Simulation summary

3C-SiC (space group F-43m) doped with 3.0×10²¹ cm⁻³ S occupying 6.25% of the Si sites, without spin-orbit coupling, r2SCAN cell size and shape kept as before doping, periodically spaced neutral dopants, local point group 3m; r2SCAN (remark: not checked against measurements; another form is close in energy, and other methods may prefer it; the conduction band edge is ill-defined); shift on doping of the fourth-lowest level into which the conduction band edge splits 2.054 eV; spectral weight of the fourth-lowest split conduction-band-edge level 8 %